Calculated properties

According to LDA, a sheet of ordered W$_{0.5}$Mo$_{0.5}$S$_{2}$ (No. 7) (2 layers) has an orientationally averaged effective hole mass (harmonic average) of 1.321 mₑ.

At the r2SCAN level, a (110)-oriented surface of Sc$_{3}$BC$_{3}$ (No. 123) (4.7 Å film) shows an electron affinity of 3.4 eV.

According to PBEsol, a (110)-oriented surface of CaLa$_{2}$Ni$_{2}$ (No. 65) (12.1 Å film) has a surface formation energy of 0.9 J m⁻².

At the PBEsol level, a (11$\bar{2}$0)-oriented surface of Co$_{4}$NiCu (No. 156) (7.4 Å film) shows a vacuum work function of 4.5 eV.